Cl₄CrLi in P2/c was studied in GGA-PBE, where its formation energy equals -1.35 eV per atom.
Within r2SCAN+U+rVV10, KVBr3 in R-3c is found to have a formation energy of -1.47 eV per atom.
CuF₄Rb₂ in P2₁/c was studied in r2SCAN+rVV10, where its formation energy equals -2.52 eV per atom.
Within r²SCAN, La2CoCuI in P-6m2 is found to have a formation energy of -0.60 eV per atom.
Within r2SCAN+rVV10, I₆PdPt₂ in Pnnm is found to have a formation energy of -0.16 eV per atom.
Pr3Ru3I in R-3m was studied in GGA-PBEsol, where its formation energy equals -0.34 eV per atom.
mercury dibromide in Cmc2₁ was studied in rev-vdW-DF2, where its formation energy equals -0.43 eV per atom. In experiments on it, the formation enthalpy is -40.8 kcal/mol (single crystal, 298 K).
Be₂MgNb₂S₆ in Pm was studied in r²SCAN, where its formation energy equals -1.33 eV per atom.
Within r²SCAN, BaGeO₅Ti in C2/c is found to have a formation energy of -2.80 eV per atom.
ordered Hf₀.₅Zr₀.₅Co₃B₂ in P6/mmm was studied in GGA-PBE, where its formation energy equals -0.57 eV per atom.
BCu₂GdSe₄ in P3₁21 was studied in r2SCAN+rVV10, where its formation energy equals -0.75 eV per atom.
Co₃Sn₂Zr₂ in P4̄m2 was studied in r²SCAN, where its formation energy equals -0.40 eV per atom.
HgLiMoO₄ in P1̄ was studied in r²SCAN, where its formation energy equals -1.84 eV per atom.
ordered Cs₀.₂₅K₀.₂₅Li₀.₅Cl in I4̄ was studied in r2SCAN+rVV10, where its formation energy equals -2.17 eV per atom.
GeMoSi in P4/mmm (spin-unpolarized) was studied in r²SCAN, where its formation energy equals -0.26 eV per atom.
Within r²SCAN, B₂CuO₆Ta in R3̄ is found to have a formation energy of -2.35 eV per atom.